Q: What does RPBE give for Mn diffusion along the Cu(111)/Mo(110) coincidence interface (CSL-type match of 10:8 surface cells, in-plane rotation 5.3°, Mo strain 0.3% and -1.7%) (remark: the same calculation in r2SCAN missed its lab check; an idealized interface)?
A: The migration barrier of the pair of substitutional Mn and a vacancy on Cu sites (along [-101]) is 0.69 eV and the migration barrier of the pair of substitutional Mn and a vacancy on Cu sites (along [1-21]) is 0.69 eV.

Q: What does hybrid DFT (HSE06) give for lutetium at the hafnium position neighboring scandium at the hafnium position in m-HfO2 (charge -1, spin 1/2, about C1 symmetry, nucleus: O with 2 Hf at 2.00 to 2.09 Å and 1 Lu at 2.14 Å, 2.88 Å from the atom with the most spin) (remark: this charge is never the stable one)?
A: The net p spin on the atom (in its PAW sphere) is 0.018 electrons.

Q: What does r2SCAN on HSE06 geometries give for a hydrogen interstitial defect in InP (charge 0, spin 1/2, about C3v symmetry, nucleus: H with 1 P at 1.46 Å, part of the defect, 4.48 Å from the atom with the most spin) (remark: this charge is never the stable one)?
A: The isotropic ¹H hyperfine coupling a is 251 MHz, the axial ¹H hyperfine coupling b (A∥ = a + 2b) is 0.77 MHz and the net spin on the atom (in its Voronoi cell) is 0.118 electrons.

Task: estimate the HSE06 ΔSCF on r2SCAN geometries result for Al on Ga's site next to In on Ga's site in wurtzite GaN (space group P63mc) (charge 0, atom: In with 4 N at 2.11 Å, part of the defect) (remark: such values missed their lab check, which had only other elements).
Answer: core-level In 3d binding-energy shift (relative to In on Ga's site at charge 0) 0.02 eV